DFT results

interstitial O near the interface of amorphous La2O3 on amorphous SiO2, 3.3 Å into the amorphous La2O3 from interface 1, bonded to 3 La + 1 O at charge 0, bonded to 4 La at charge -2 by TASK (remark: one site in one model; the defect moves or rebonds away from this site; not converged with the cell's size; the same calculation in HSE06 missed its lab check) -> (0/-2) charge transition level above the a-La$_2$O$_3$ VBM 0.86 eV